Compound; Space group; Functional; Calculated maximum gap around the Fermi energy [eV]; Calculated electronic gap between occupied and empty levels [eV]
trigonal Mg3Nb6O11; P-3m1, no. 164; DD-RSH-CAM; 1.586; 1.586
trigonal HgZn5S6; P3m1, no. 156; GGA-PBEsol; 0.921; 0.921